Computed values

compound	symmetry	case	method	remark	result
RuS	-	neutral ruthenium-site vacancy in a sheet, 36-atom cell	HISS	-	density of states within about 0.4 eV of the Fermi energy 0.203 states/eV per atom
Pd₂InGa₂	No. 8	-	GGA-PBEsol	-	density of states within about 0.4 eV of the Fermi energy 0.272 states/eV per atom; alloy formation enthalpy from the P3̄m1 parent compounds Pd₂In₃ and Pd₂Ga₃ 13.61 meV atom⁻¹
Y₅Bi₄Se	No. 87	-	r²SCAN+SOC	-	density of states within about 0.4 eV of the Fermi energy 0.268 states/eV per atom
Pt₂NiCuAl₆	No. 156	substitutional zinc on the aluminum site (next to 3 Cu and 3 Pt), 1 in 24	r2SCAN meta-GGA	-	density of states within about 0.4 eV of the Fermi energy 0.194 states/eV per atom
La₂Pd₄AuSb₃	No. 21	-	TM	-	density of states within about 0.4 eV of the Fermi energy 0.451 states/eV per atom
TaSe3	P21/m	Y substituting for Ta (site 2 of 2), 1 in 8	HSE06 hybrid DFT	-	density of states within about 0.4 eV of the Fermi energy 0.092 states/eV per atom
La₆AsP₂Te₃	No. 2	substitutional sulfur on the phosphorus site, 1 in 8	GGA-PBEsol	-	density of states within about 0.4 eV of the Fermi energy 0.428 states/eV per atom
Zr₂FeAl₃	No. 166	-	HSE06 hybrid DFT	doubtful: the run may have ended in a false, metastable or unconverged electronic or spin state	density of states within about 0.4 eV of the Fermi energy 0.571 states/eV per atom; DOS spin polarization near EF 8.52 %; largest on-site spin moment 3.075 μ_B
YRh₂Sn	No. 123	substitutional antimony on the tin site, 1 in 8	r2SCAN meta-GGA	-	density of states within about 0.4 eV of the Fermi energy 0.575 states/eV per atom
MgW₂O₆	No. 31	substitutional lithium on the magnesium site, 1 in 4	OFR2	-	density of states within about 0.4 eV of the Fermi energy 0.300 states/eV per atom
EuHgSnS₄	No. 40	substitutional aluminum on the mercury site, 1 in 4	GGA-PBEsol	-	density of states within about 0.4 eV of the Fermi energy 1.307 states/eV per atom; DOS spin polarization near EF 95.32 %; net μ_spin per cell 27 μ_B; largest on-site spin moment 6.692 μ_B
Zr₆RhSb₂	No. 157	neutral antimony-site vacancy, 27-atom cell	r²SCAN+SOC	-	density of states within about 0.4 eV of the Fermi energy 0.900 states/eV per atom
Ta₂Pd₉Au	No. 123	neutral palladium-site vacancy (site 4 of 4), 24-atom cell	GGA-PBEsol	-	density of states within about 0.4 eV of the Fermi energy 0.360 states/eV per atom
La₂Ir₃Ga	No. 166	neutral lanthanum-on-gallium antisite, 24-atom cell	GGA-PBEsol	-	density of states within about 0.4 eV of the Fermi energy 0.591 states/eV per atom
Ru2RhCo3Al6	P1	Mn substituting for Co (site 1 of 3), 1 in 9	r²SCAN+rVV10	doubtful: the cells may be in different spin or electronic states, so their differences needn't come from the stated change	density of states within about 0.4 eV of the Fermi energy 0.298 states/eV per atom
MoNi₇	No. 187	neutral molybdenum-on-nickel antisite (site 3 of 3), 24-atom cell	HSE06 hybrid DFT	-	density of states within about 0.4 eV of the Fermi energy 0.675 states/eV per atom
Ba₂HfTaO₆	No. 225	substitutional potassium on the barium site, 1 in 8	HSE06 hybrid DFT	-	density of states within about 0.4 eV of the Fermi energy 0.151 states/eV per atom
W₂B	No. 140	-	vdW-DF3-opt2	-	density of states within about 0.4 eV of the Fermi energy 0.555 states/eV per atom
Ir3B2	Fdd2	neutral Ir vacancy (site 2 of 2), 30-atom cell	TASK	-	density of states within about 0.4 eV of the Fermi energy 0.486 states/eV per atom
rhombohedral perovskite LaCuO₃	-	substitutional bismuth on the copper site, 1 in 8	optB88-vdW	-	density of states within about 0.4 eV of the Fermi energy 0.257 states/eV per atom
In₇AlPSb₇	No. 6	substitutional mercury on the indium site (site 6 of 7), 7.14% Hg	r2SCAN meta-GGA	-	density of states within about 0.4 eV of the Fermi energy 0.372 states/eV per atom
Y2Cu3Zn4Al	P-4m2	neutral Al interstitial, 40-atom cell	r²SCAN+SOC	-	density of states within about 0.4 eV of the Fermi energy 0.475 states/eV per atom
β-MoGe₂	No. 139	substitutional cadmium on the germanium site, 1 in 18	HSE12s	-	density of states within about 0.4 eV of the Fermi energy 0.272 states/eV per atom
AgCu₂	No. 12	-	GGA-PBEsol	doubtful: it relaxed to a cell whose proportions differ from the given one's by over 8%	density of states within about 0.4 eV of the Fermi energy 0.302 states/eV per atom